Computed values

Within r²SCAN, CdLi$_2$Si [No. 166] is found to have a crystal density of 4.02 g/cm^3, a formation energy with respect to competing phases of 37 meV per atom, an energy of cohesion of 2.43 eV atom⁻¹ and an electronic density of states at the Fermi level N(E$_F$) of 0.08 per eV per atom.
Within r²SCAN, HIrMn$_3$ [No. 166] is found to have a crystal density of 10.32 g/cm^3, a formation energy with respect to competing phases of 40 meV per atom, an energy of cohesion of 4.08 eV atom⁻¹ and an electronic density of states at the Fermi level N(E$_F$) of 0.48 per eV per atom.
Cu$_3$O$_4$ [No. 14] was studied in r2SCAN+rVV10, where its crystal density equals 6.09 g/cm^3, its formation energy with respect to competing phases equals -24 meV per atom, its energy of cohesion equals 4.11 eV atom⁻¹ and its electronic density of states at the Fermi level N(E$_F$) equals 0.34 per eV per atom.
Within r2SCAN+rVV10, Br$_6$RaTh [No. 163] is found to have a crystal density of 4.80 g/cm^3, a formation energy with respect to competing phases of 89 meV per atom and an energy of cohesion of 4.20 eV atom⁻¹.
Fe$_6$Mn$_4$O$_{12}$Se [No. 217] was studied in r2SCAN+U, where its crystal density equals 3.80 g/cm^3 and its formation energy with respect to competing phases equals 80 meV per atom.
O$_4$SV [No. 63] was studied in r2SCAN+U, where its crystal density equals 3.51 g/cm^3.
MgS$_4$ [No. 5] was studied in r2SCAN+rVV10, where its crystal density equals 2.21 g/cm^3, its formation energy with respect to competing phases equals 157 meV per atom and its energy of cohesion equals 3.35 eV atom⁻¹.
Ag$_2$S$_4$SnTl$_2$ [No. 72] was studied in r2SCAN+rVV10, where its crystal density equals 6.54 g/cm^3, its formation energy with respect to competing phases equals 1 meV per atom and its energy of cohesion equals 3.36 eV atom⁻¹.
copper(I) vanadate [No. 121] was studied in r²SCAN, where its crystal density equals 5.53 g/cm^3, its formation energy with respect to competing phases equals 50 meV per atom and its energy of cohesion equals 4.81 eV atom⁻¹.
Within rev-vdW-DF2, IRhSe [No. 186] is found to have a crystal density of 7.00 g/cm^3 and a formation energy with respect to competing phases of 58 meV per atom.
AlCoMnNi [No. 216] was studied in r²SCAN, where its crystal density equals 7.04 g/cm^3, its formation energy with respect to competing phases equals -69 meV per atom, its energy of cohesion equals 4.55 eV atom⁻¹ and its electronic density of states at the Fermi level N(E$_F$) equals 0.20 per eV per atom.
Within r2SCAN+rVV10, Cl$_{13}$H$_3$N$_2$Si$_2$ [No. 1] is found to have a crystal density of 1.96 g/cm^3, a formation energy with respect to competing phases of 190 meV per atom and an energy of cohesion of 2.94 eV atom⁻¹.
Be$_4$CoGa [No. 216] was studied in r²SCAN, where its crystal density equals 5.20 g/cm^3, its formation energy with respect to competing phases equals -38 meV per atom and its energy of cohesion equals 3.98 eV atom⁻¹.
ZnB2C2 [Pnnm] was studied in r²SCAN, where its crystal density equals 4.01 g/cm^3, its formation energy with respect to competing phases equals 209 meV per atom and its energy of cohesion equals 5.67 eV atom⁻¹.
Within r2SCAN+U, BeF$_9$Ni$_2$ [No. 1] is found to have a crystal density of 3.90 g/cm^3.
Within r2SCAN+D4, aluminum hydroxide [No. 161] is found to have a crystal density of 2.74 g/cm^3 and a formation energy with respect to competing phases of 26 meV per atom. Experimentally, Al(OH)3 (gibbsite, P21/c) has a density of 2.34 g/cm³.